{"formula": "silver beryllium tin sulfide Ag2BeSnS4", "sg": "I-42m", "xc": "DFT (r2SCAN)", "elastic constant (C11) [GPa]": 80.0, "elastic constant (C12) [GPa]": 59.5, "elastic constant (C13) [GPa]": 55.4, "elastic constant (C33) [GPa]": 102, "elastic constant (C44) [GPa]": 25.7, "elastic constant (C66) [GPa]": 38.9}